r²SCAN gives Ag2Ga2SeSTe2 (C2, no. 5) ((001) biaxial strain, ε = +1%) (remark: without LO-TO splitting) a top zone-centre optical mode of 313 1/cm.

AM05 gives NbAl (Fd-3m) an electronic density of states near the Fermi level (within about 0.2 eV) of 0.835 states/eV per atom.